Q: What does GGA-PBE give for Ag2Pt3Ru5 [Cmmm, #65] (+3% uniaxial strain parallel to [100])?
A: The net magnetic moment is 0.14 μB per atom.

Q: What does GGA-PBE give for BaSrMn2O6 [P-6m2] (spins ferromagnetic)?
A: The net magnetic moment is 0.60 μB per atom.

Task: estimate the GGA-PBE result for Rh3Co2Sn2P [Pbam].
Answer: net magnetic moment 0.00 μB per atom

Q: What does r²SCAN give for NiCoIr10Mg4B4 [P4/m, #83] (biaxial ε∥ = -3.6%, (001) plane)?
A: The net magnetic moment is 0.21 μB per atom.

Q: What does GGA-PBE give for Sr2HfRuO6 [P4/mmm]?
A: The net magnetic moment is 0.20 μB per atom.

Task: estimate the LDA result for gaspéite (nickelous carbonate) (remark: not the ground state).
Answer: net magnetic moment 0.40 μB per atom

Task: estimate the GGA-PBE result for NbVO4 [I-4m2, #119] (AFM, alternating (110) planes).
Answer: net magnetic moment 0.00 μB per atom

Task: estimate the LDA result for CuZn3O4 [C2/m].
Answer: net magnetic moment 0.11 μB per atom